Computed values

r2SCAN+rVV10 predicts that a Cl-for-Te substitution (Cl_Te) (site 3 of 4) in WMoTe4 (P2_1/m, monoclinic) (site fraction 1/16) (remark: doubtful: it includes the strain energy of another functional's geometry) has a ΔE_sub of -0.49 eV.
PBE+rVV10L gives Pd substituting for Co in B20 CoSi (P213) (1 in 16) (remark: doubtful: it includes the strain energy of another functional's geometry) a ΔE_sub of 0.82 eV.